DFT results

When the N_{i} defect in cubic boron nitride (in its lowest form at each charge) is calculated with DFT-HSE06 (remark: not checked against measurements), the transition level above valence band (0/-1) is 3.37 eV, the pressure coefficient of the transition level's height above the valence band (0/-1) is 6 meV/GPa and the pressure coefficient of the transition level's depth below the conduction band (0/-1) is -2 meV/GPa.

When a nearest-neighbor V_{Ga}–V_{P} pair in 3C-gallium(III) phosphide (charge +1, spin 1/2, about Cs symmetry, nucleus: P with 3 Ga at 2.35 Å, with the most spin) is calculated with PBEsol on HSE06 geometries (remark: the isotropic part lacks core polarization; in a test radical the isotropic part was over 25% off the all-electron value), the isotropic ³¹P hyperfine coupling a is 357 MHz and the axial ³¹P hyperfine coupling b (A∥ = a + 2b) is 146 MHz.

When the gas-phase reaction MoO → Mo + O is calculated with a collision-limit estimate on r²SCAN-D4//PBE0-D3(BJ) (remark: not checked against measurements), the log10 of an upper bound on the high-pressure rate constant in s⁻¹ (200 °C) is -41.6, the log10 of an upper bound on the high-pressure rate constant in s⁻¹ (300 °C) is -31.7 and the log10 of an upper bound on the high-pressure rate constant in s⁻¹ (400 °C) is -24.7.

We ran PBE0-D4//rev-vdW-DF2 on solid-state SnBr4 (molecular crystal, space group P21/c, 4 formula units per primitive cell) (remark: the same calculation in rev-vdW-DF2 missed its lab check on differences between like compounds) and found that its static sublimation energy (no vibrations) is 75.0 kJ/mol, its sublimation enthalpy at 298 K is 70.0 kJ/mol and its D4 dispersion part of the static sublimation energy is 84.2 kJ/mol.

We ran DFT-HSE06 on the V_{Ga} defect in zinc-blende gallium(III) arsenide (F-43m) (charge -1, spin 1, about C3v symmetry, nucleus: As with 4 Ga at 2.45 to 2.47 Å, 4.12 Å from the atom with the most spin, mean of 3 alike) (remark: probably depends on the cell's size; the isotropic part lacks core polarization; in a test radical the isotropic part was over 25% off the all-electron value) and found that its principal ⁷⁵As hyperfine value (smallest in size) is -1.01 MHz, its principal ⁷⁵As hyperfine value (middle in size) is -1.31 MHz and its principal ⁷⁵As hyperfine value (largest in size) is 16.7 MHz.

We ran r²SCAN+rVV10 on one vanadium atom on free-standing monolayer 1H-MoS2 with a vacancy of one molybdenum and three of its sulfur neighbours (cut from the upper face) (where it lands from above) and found that its Bader charge of V is 1.20 e, its Hirshfeld moment of V is 0.75 μB, its net spin moment is 1 μB, its shortest V-S distance is 2.30 Å and its shortest V-Mo distance is 2.61 Å.

We ran LAK on r²SCAN geometries on an O atom (bonded to 2 Ga and 1 Zn; 2.97 Å from the defect) at an O vacancy (charge +2; the missing O was bonded to 2 Ga and 2 Zn; nearest metals Zn at 1.8 Å, Zn at 2.5 Å, Ga at 2.5 Å, Ga at 2.6 Å and Zn at 3.5 Å) in amorphous InGaZnO4 of low density (5.24 g/cm³) (remark: such values missed their lab check; a learned potential made the glass; includes a lasting rearrangement of the glass; the sign means little, as η is near 1) and found that its quadrupole coupling C_Q of ¹⁷O is -4.67 MHz.

When a free-standing (110)-cut membrane of rutile-structured GeO2 (P42/mnm) comprising 4 cationic layers (2×1 cell, with 2 H2O taken up on each face per 36 Å² cell) is calculated with r²SCAN on r²SCAN+rVV10 geometries (remark: not checked against measurements; sensitive to the arrangement of H), the magnitude of the difference between its faces' vacuum levels is 0.00 eV.

When the gas-phase reaction e + AlH2(CF3) → AlH(CF3) + H⁺ + 2e is calculated with ωB97M-V//ωB97X-D3(BJ) (remark: not checked against measurements), the thermochemical threshold energy at 0 K is 17.08 eV.

We ran LAK on r²SCAN geometries on an O atom (neighbours In at 2.23 Å (which has 6 O), In at 2.36 Å (6 O), Zn at 2.38 Å (5 O), In at 2.39 Å (4 O), In at 2.40 Å (6 O); 2.5 Å from the defect) at an O vacancy (charge +1; the missing O was bonded to 2 In and 2 Zn; nearest metals In at 1.7 Å, In at 2.1 Å, Zn at 2.4 Å, Zn at 2.7 Å and Zn at 2.9 Å) in amorphous In-Ga-Zn oxide (In:Ga:Zn = 5:1:6) (remark: a learned potential made the glass; it may ionize in a larger cell; this form is never the stable one in HSE06) and found that its net s spin on the atom (in its PAW sphere) is 0.005 electrons and its net p spin on the atom (in its PAW sphere) is 0.066 electrons.

When CHCCH* + O* → CHCC* + OH* on Mo(111) is calculated with optB88-vdW//rev-vdW-DF2 (remark: not checked against measurements), the reaction energy (each species adsorbed separately) is 0.38 eV.

When the reaction Si-N + NH3 → Si-NH2 + H-N of one molecule with one Si-N bond in amorphous Si3N4 (at one 1.84 Å bond picked as typical, with the attacked Si bonded to 4 N, and the leaving N to 3 Si at angles of 102° and 118° to the bond, in the product) is calculated with r²SCAN+rVV10 (remark: a learned potential made the glass; other bonds change too), the distance from the attacked Si to the leaving N is 3.38 Å, the distance from the attacked Si to the molecule's N is 1.75 Å, the distance from the molecule's N to the transferred H is 2.39 Å and the distance from the leaving N to the transferred H is 1.04 Å.

When a vacuum-separated Hf0.5Zr0.5O2 (001) slab containing 12 cation planes and constructed from the non-centrosymmetric orthorhombic structure (space group Pca2_1) (polar axis c, Hf and Zr in alternate planes, 1×2 cell, with 1 × (O²⁻ added on the positive face and O²⁻ taken off on the negative face) per 53 Å² cell) is calculated with one-shot HSE06 on r²SCAN+rVV10 orbitals and geometries (remark: not checked against measurements; the k-mesh can miss a band edge), the electron affinity (from the bulk band edge, polarization's positive face) is 2.50 eV and the electron affinity (from the bulk band edge, polarization's negative face) is 2.67 eV.

When the band of the symmetric Si-H stretch of SiH2 bonded to two Si (one mode per cell) at the reacting site after the step Si2H6(g) → Si2H5* + H* (at an adatom and the nearest rest atom (bare Si and bare Si)) on clean Si(111)-2×2 with adatoms (1.5 nm² cell) is calculated with rev-vdW-DF2 (remark: not checked against measurements; the product may have lower forms), the infrared intensity (per cell, field normal to the surface) is 3.0 km/mol.

When an O atom (bonded to 1 In and 3 Zn; 3.33 Å from the defect) at interstitial H (charge +1; as a hydroxyl; nearest metals Zn at 2.2 Å, Ga at 2.5 Å, Ga at 2.8 Å, Zn at 2.8 Å and In at 3.0 Å) in amorphous In-Ga-Zn oxide (In:Ga:Zn = 3:1:2) is calculated with LAK on r²SCAN geometries (remark: such values missed their lab check; a learned potential made the glass), the quadrupole coupling C_Q of ¹⁷O is -1.98 MHz.

We ran scalar-relativistic Hartree-Fock on the Li + V system (two neutral atoms in free space) (lowest electronic state found, spin-unrestricted) (remark: unlike r2SCAN's) and found that its net number of unpaired spins (1.3 Å apart) is 4, its net number of unpaired spins (1.4 Å apart) is 4, its net number of unpaired spins (1.5 Å apart) is 4 and its net number of unpaired spins (1.6 Å apart) is 4.